First-principles data

cubic W2MoTa (space group #225)
functional: optB88-vdW
energy of formation: -0.08 eV/atom

rhombohedral TiHf2S3Se3 (space group #146)
functional: DFT (PBEsol)
remark: doubtful: it includes the strain energy of another functional's geometry
energy of formation: -1.44 eV/atom

tetragonal Ca2SeH2 (space group #139)
functional: DFT (r2SCAN)
energy of formation: -1.28 eV/atom

tetragonal Pt2Nb2Ca (space group #139)
functional: DFT (PBEsol)
energy of formation: -0.36 eV/atom